Computed values

When monoclinic Sc3AsS in P21/m, no. 11 is calculated with PET-MAD-S 1.6 (machine-learned potential), the energy of formation is -1.47 eV per atom.
When BaZnSb2 in P4/nmm is calculated with LDA (remark: doubtful: it includes the strain energy of another functional's geometry), the energy of formation is -0.62 eV per atom.